{"compound": "monoclinic HfO2", "space_group": "P21/c", "system": "La on Hf's site next to Sr on Hf's site", "method": "HSE", "remark": "the host may rearrange around La_Hf–Sr_Hf(0)", "net spin moment (charge 0) [μB]": 1}
{"compound": "gallium(III) nitride", "system": "O-F pair (O_N–F_i)", "method": "HSE", "remark": "O_N–F_i(+2) can rearrange into a lower defect", "net spin moment (charge +2) [μB]": 0}
{"compound": "monoclinic zirconium dioxide", "system": "N-Sc pair (N_O–Sc_Zr)", "method": "HSE", "remark": "N_O–Sc_Zr(+4) may not be converged", "net spin moment (charge +4) [μB]": 0}
{"compound": "alpha-quartz SiO2", "space_group": "P3221", "system": "As on Si's site next to C on Si's site", "method": "HSE", "remark": "the host may rearrange around As_Si–C_Si(-1)", "net spin moment (charge -1) [μB]": 0}
{"compound": "α-stannous oxide", "system": "Na-H pair (Na_Sn–H_i)", "method": "HSE", "net spin moment (charge 0) [μB]": 0}
{"compound": "boron nitride", "space_group": "F-43m", "system": "B vacancy", "method": "HSE", "remark": "another spin is within 0.1 eV", "net spin moment (charge +1) [μB]": 0}
{"compound": "silicon", "system": "P-Ni pair (P_Si–Ni_i)", "method": "HSE", "net spin moment (charge +1) [μB]": 0, "net spin moment (charge 0) [μB]": 1}
{"compound": "germanium", "system": "C-Li pair (C_Ge–Li_i)", "method": "HSE", "net spin moment (charge +1) [μB]": 0}
{"compound": "InGaZnO4", "space_group": "P2/m", "system": "Ga on Zn's site next to Si on Ga's site, an ordered alloy", "method": "HSE", "net spin moment (charge +2) [μB]": 0}
{"compound": "ceria (cerium dioxide)", "space_group": "Fm-3m", "system": "O vacancy", "method": "HSE", "remark": "a lower state of v_O(+1) may be missing", "net spin moment (charge +1) [μB]": 1}
{"compound": "anatase titania", "system": "Ti vacancy", "method": "HSE", "remark": "the host may rearrange around v_Ti(0)", "net spin moment (charge 0) [μB]": 2}
{"compound": "C", "space_group": "Fd-3m", "system": "N on C's site next to Sn on C's site", "method": "HSE", "net spin moment (charge +1) [μB]": 0, "net spin moment (charge 0) [μB]": 1, "net spin moment (charge -1) [μB]": 0}
{"compound": "wurtzite beryllia", "space_group": "P6_3mc", "system": "F-F pair (F_O–F_O)", "method": "HSE", "remark": "F_O–F_O(-4) may not be converged; the host may rearrange around F_O–F_O(-4)", "net spin moment (charge -4) [μB]": 0}
{"compound": "β-silicon nitride", "system": "O-Si pair (O_N–Si_N)", "method": "HSE", "remark": "some electrons of O_N–Si_N(-4) may be the host's own; O_N–Si_N(-4) may not be converged", "net spin moment (charge -4) [μB]": 0}
{"compound": "3C-silicon carbide", "space_group": "F-43m", "system": "vanadium replacing Si", "method": "HSE", "net spin moment (charge +1) [μB]": 0, "net spin moment (charge 0) [μB]": 1, "net spin moment (charge -1) [μB]": 2}
{"compound": "bixbyite yttria", "system": "Ge-O pair (Ge_Y–O_i)", "method": "HSE", "net spin moment (charge +2) [μB]": 1, "net spin moment (charge +1) [μB]": 0, "net spin moment (charge -3) [μB]": 0}